Computed values

| Formula | Symmetry | Theory | Result |
|---|---|---|---|
| Rh2Co3Ta3 | #38 | r2SCAN | density 13.87 g/cm3; average nearest-neighbour interatomic distance 2.560 angstrom; a 3.899 angstrom; lattice constant b 7.960 angstrom; c-axis lattice parameter 7.139 angstrom; avg. distance from Rh to its 12 NNs 2.705 angstrom |
| Sn3CdPb2Te6 | #12 | PBEsol | density 7.314 g/cm3; average nearest-neighbour interatomic distance 3.098 angstrom; a 19.37 angstrom; lattice constant b 4.460 angstrom; c-axis lattice parameter 8.901 angstrom; β (conventional cell) 103.2 deg |
| Ga2TeSe | #187 | HSE06+D3 | density 5.166 g/cm3; average nearest-neighbour interatomic distance 2.506 angstrom; a 3.924 angstrom; c-axis lattice parameter 16.68 angstrom; mean Ga-site bond distance (CN = 4) 2.536 angstrom |
| Al2ZnSiN4 | #121 | r2SCAN | density 4.092 g/cm3; average nearest-neighbour interatomic distance 1.821 angstrom; a 4.408 angstrom; c-axis lattice parameter 8.498 angstrom; mean Si-site bond distance (CN = 4) 1.750 angstrom |